Computed values

the gas-phase dissociation PtMe3(NH2)⁺ → PtMe2(NH2) + CH3⁺ by ωB97M-V//ωB97X-D3(BJ) (remark: not checked against measurements) -> D(0 K) 4.08 eV
gas-phase dissociation MgCp(SiH3)⁻ → Mg(SiH3)⁻ + Cp by ωB97M-V//ωB97X-D3(BJ) (remark: not checked against measurements) -> D(0 K) 2.48 eV
gas-phase channel TaCl4(NiPr2)⁺ → TaCl4 + NiPr2⁺ (rearranged structure) by ωB97M-V//ωB97X-D3(BJ) (remark: not checked against measurements; the ion is at best metastable) -> D(0 K) -0.45 eV
gas-phase dissociation HfH(NMe2)2⁺ → HfH(NMe2) + NMe2⁺ (rearranged) by ωB97M-V//ωB97X-D3(BJ) (remark: not checked against measurements; the spin-orbit correction may lower a closed shell slightly too much) -> D(0 K) 3.98 eV
gas-phase dissociation Ga(NMe2)2⁺ → Ga(NMe2) + NMe2⁺ (rearranged) by ωB97M-V//ωB97X-D3(BJ) (remark: not checked against measurements) -> D(0 K) 0.51 eV
gas-phase dissociation Si(NMe2)(OMe)3⁺ → Si(OMe)3 + NMe2⁺ (rearranged) by ωB97M-V//ωB97X-D3(BJ) (remark: not checked against measurements) -> D(0 K) 2.52 eV
the gas-phase dissociation Hf(OMe)4(SMe2)⁻ (in loosely held pieces) → Hf(OMe)3(SMe2) + OCH3⁻ by ωB97M-V//ωB97X-D3(BJ) (remark: not checked against measurements) -> D(0 K) 3.73 eV
the gas-phase dissociation Pd(NH2)(acac)⁺ → Pd(acac)⁺ + NH2, acac: acetylacetonato by ωB97M-V//ωB97X-D3(BJ) (remark: not checked against measurements) -> D(0 K) 2.18 eV
gas-phase dissociation AsH(NEt2)2⁺ → AsH(NEt2)⁺ + NEt2 by ωB97M-V//ωB97X-D3(BJ) (remark: not checked against measurements) -> D(0 K) 1.68 eV
gas-phase dissociation As(SMe)3⁺ → As(SMe)2⁺ + SMe by ωB97M-V//ωB97X-D3(BJ) (remark: not checked against measurements) -> D(0 K) 1.13 eV
gas-phase dissociation CuF(dmap)⁺ → CuF + dmap⁺ (rearranged), dmap: 1-dimethylamino-2-propoxo by ωB97M-V//ωB97X-D3(BJ) (remark: not checked against measurements; a ground state's spin is unsure; the ion is at best metastable) -> D(0 K) -0.92 eV
gas-phase dissociation RuH(iPr-amd)(CO)2⁺ → RuH(iPr-amd)(CO) + CO⁺, iPr-amd: N,N'-diisopropylacetamidinato by ωB97M-V//ωB97X-D3(BJ) (remark: not checked against measurements) -> D(0 K) 9.27 eV
the gas-phase dissociation SeMePh⁻ (in loosely held pieces) → SeMe⁻ + Ph by ωB97M-V//ωB97X-D3(BJ) (remark: not checked against measurements; the ion is at best metastable) -> D(0 K) 1.24 eV
gas-phase dissociation Pd(OH)(hfac)⁺ → Pd(hfac)⁺ + OH, hfac: hexafluoroacetylacetonato by ωB97M-V//ωB97X-D3(BJ) (remark: not checked against measurements) -> D(0 K) 1.82 eV
the gas-phase dissociation Zr(OMe)4(SMe2)⁻ → Zr(OMe)4⁻ + Me2S by ωB97M-V//ωB97X-D3(BJ) (remark: not checked against measurements; more diffuse functions might bind the anion more; the ion is at best metastable) -> D(0 K) 0.25 eV
gas-phase dissociation CoF(iPr-amd)⁺ → CoF + iPr-amd⁺ (rearranged), iPr-amd: N,N'-diisopropylacetamidinato by ωB97M-V//ωB97X-D3(BJ) (remark: not checked against measurements; a ground state's spin is unsure; spin-contaminated) -> D(0 K) 1.92 eV